Computed values

1. otherwise hydrogen-covered germanium (001)-(2×1) surface, reaction B2H6(g) → BH3* + BH3(g) (dissociative adsorption; one BH3 stays on the B atom) at the two atoms of one dimer (bare Ge and bare B), lateral cell area of 2.56 nm²: r2SCAN+rVV10 length of the new B-B bond in the product 1.86 Å